Calculated properties

[transition-state theory on r2SCAN+rVV10] single Mo adatom on the Cu(100) surface (remark: this method missed its lab check on barriers): single-path hopping rate in the most favourable direction at 25 °C = 150000 s⁻¹, single-path hopping rate in the most favourable direction at 100 °C = 4.3e+06 s⁻¹, single-path hopping rate in the most favourable direction at 250 °C = 2e+08 s⁻¹, single-path hopping rate in the most favourable direction at 400 °C = 1.6e+09 s⁻¹
[transition-state theory on r2SCAN+rVV10] one adsorbed W atom on a (0001)-oriented Ru substrate compressed by 3% along both in-plane directions (remark: not checked against measurements): single-path hopping rate in the most favourable direction at 25 °C = 47 s⁻¹, single-path hopping rate in the most favourable direction at 100 °C = 6700 s⁻¹, single-path hopping rate in the most favourable direction at 250 °C = 1.9e+06 s⁻¹, single-path hopping rate in the most favourable direction at 400 °C = 4.4e+07 s⁻¹
[transition-state theory on PBEsol with r2SCAN+rVV10's prefactor] isolated iridium adatom on the (110) surface of tantalum subjected to 1.5% tensile biaxial strain (remark: not checked against measurements): single-path hopping rate in the most favourable direction at 25 °C = 0.012 s⁻¹, single-path hopping rate in the most favourable direction at 100 °C = 7.8 s⁻¹, single-path hopping rate in the most favourable direction at 250 °C = 12000 s⁻¹, single-path hopping rate in the most favourable direction at 400 °C = 740000 s⁻¹
[transition-state theory on PBEsol] a single Mo adatom on W(211) (remark: the same calculation in r2SCAN+rVV10 missed its lab check on barriers): single-path hopping rate in the most favourable direction at 25 °C = 0.36 s⁻¹, single-path hopping rate in the most favourable direction at 100 °C = 140 s⁻¹, single-path hopping rate in the most favourable direction at 250 °C = 130000 s⁻¹, single-path hopping rate in the most favourable direction at 400 °C = 5.5e+06 s⁻¹